TASK predicts that an N dangling bond (backed by two Si) with added F near the interface of Si3N4 on the polar faces of Al0.25Ga0.75N (4.6 Å into the amorphous Si3N4 from interface 2, the N face, (000-1), of Al0.25Ga0.75N against Si3N4) (remark: one site in one model; a lower structure may be missing; the passivant doesn't stay bonded at the defect; the defect moves or rebonds away from this site; the same calculation in HSE06 missed its lab check) has a Fermi level position above the Al0.25Ga0.75N VBM where the stable charge state changes between -1 and -2 of 2.51 eV.
HSE06 on r²SCAN geometries gives a Zn atom (bonded to 5 O; to 4 O without the defect; 2.51 Å from the defect) at interstitial H (charge +1; as a hydroxyl; nearest metals Zn at 2.4 Å, Zn at 2.4 Å, Zn at 2.5 Å, Zn at 2.5 Å and Zn at 2.7 Å) in a-Ga-Zn-O (cation ratio Ga:Zn = 1:5) (remark: such values missed their lab check; a learned potential made the glass) a ⁶⁷Zn quadrupolar coupling constant C_Q of -20.8 MHz.
HSE06 (partly with r²SCAN force constants) + T-matrix predicts that interstitial Ta in zinc-blende GaAs [F-43m] (charge +2, 3 unpaired electrons) (remark: not checked against measurements; the defect's scattering is probably a little low; a charged defect's resonance can depend on the cell's size; leaves out scattering by the defect's spin or reorientation) has a lowest-lying phonon scattering resonance frequency, phase-shift derived, sharp or broad of 3.2 THz.
LAK on r²SCAN geometries gives manganese-doped In2O3 (Ia-3) containing 9.5×10²⁰ cm⁻³ of substitutional Mn_In (3.12% of that sublattice) (periodic supercell, dopant charge state q = 0, site next to 6 O, undoped r2SCAN cell parameters, site point group 2, SOC not included) (remark: not checked against measurements; another form is close in energy, and other methods may prefer it) a centroid of the minority-spin Mn d resonance in the conduction band, measured from the valence band maximum of 4.74 eV, a bottom of the minority-spin Mn d level in the conduction band above the valence band edge of 4.22 eV, a top of the minority-spin Mn d-derived conduction-band states, measured from the valence band maximum of 5.60 eV, an occupancy of the minority-spin Mn d resonance in the conduction band of 0.0 % and a localisation on Mn of the minority-spin Mn d level resonant in the conduction band of 70 %.